1. S vacancy near the a-HfO2/monolayer-MoS2 interface, 1.5 Å into the monolayer MoS2 from interface 2, at a site bonded to 3 Mo: TASK (remark: one site in one model; one charge is only metastable; a broken-symmetry spin state; the same calculation in HSE06 missed its lab check) transition level above valence band of monolayer MoS2 (-1/-2) 1.97 eV